Computed values

bcc W(110) after random deposition of 4.4 Cl atoms/nm² and subsequent annealing, arithmetic mean, n = 2 samples, simulation cell 114 Å² in area; r²SCAN; mean W-Cl bond length at the interface with the substrate, added-atom bonds only: 2.56 Å